hybrid DFT (HSE06) predicts that a substitutional Hf impurity at the Al site in aluminium antimonide (AlSb) (remark: this method missed its lab check) has a highest stable charge state of 1 e and a lowest stable charge state of -1 e.

r2SCAN+rVV10 with HSE06 band edges predicts that an interstitial Cu atom in 2H-molybdenum(IV) selenide [P63/mmc, no. 194] (remark: a lower state may be missing) has a highest stable charge state of 1 e and a lowest stable charge state of 0.00 e.

r2SCAN with HSE06 band edges gives a substitutional H impurity at the O site in monoclinic zirconium oxide (at the 4e position, surrounded by 3 zirconium and 1 oxygen atoms averaging 2.21 Å away) (remark: this method missed its lab check) a highest stable charge state of 1 e and a lowest stable charge state of -1 e.

DD-RSH-CAM gives a substitutional Gd impurity at the Mo site in 2H-molybdenum(IV) sulfide [P63/mmc, no. 194] (remark: this method missed its lab check) a highest stable charge state of 0.00 e.